| crystal | symmetry | system | method | average tellurium 3d5/2 XPS binding energy (initial-state estimate) [eV] | range of initial-state Te 3d5/2 binding energies across sites [eV] |
|---|---|---|---|---|---|
| PbTl<sub>4</sub>Te<sub>3</sub> | I4/mcm | element: Te | r2SCAN, initial state alone | 571.51 | 0.26 |
| ZrTe<sub>5</sub> | Cmcm | element: Te | r2SCAN, initial state alone | 572.61 | 0.79 |